Computed values

[PBE+D3(BJ)] SnGe2S3Se3 (P31m), two-dimensional structure, 2 layers thick (remark: doubtful): ionization energy = 5.58 eV
[PBEsol] ZrMoP2 (11-20) (P-6m2), 4.9-Å-thick slab: surface energy = 2.16 J/m2